Calculated properties

Q: What does a collision-limit estimate on ωB97M(2)//PBE0-D3(BJ) give for the gas-phase reaction MnCp(CO)2(py) → MnCp(CO)(py) + CO (py: pyridine) (remark: not checked against measurements; far from the other functionals; a ground state's spin is unsure)?
A: The log10 of the upper-bound first-order rate constant (s⁻¹) in the high-pressure limit at 200 °C is -10.0, the log10 of the upper-bound first-order rate constant (s⁻¹) in the high-pressure limit at 300 °C is -4.9 and the log10 of the upper-bound first-order rate constant (s⁻¹) in the high-pressure limit at 400 °C is -1.3.

Task: estimate the a collision-limit estimate on r2SCAN-D4//PBE0-D3(BJ) result for the gas-phase reaction TiCp(OEt)3 → TiCp(OEt)2 + OEt (remark: not checked against measurements).
Answer: log10 of the upper-bound first-order rate constant (s⁻¹) in the high-pressure limit at 200 °C -18.4, log10 of the upper-bound first-order rate constant (s⁻¹) in the high-pressure limit at 300 °C -11.5 and log10 of the upper-bound first-order rate constant (s⁻¹) in the high-pressure limit at 400 °C -6.7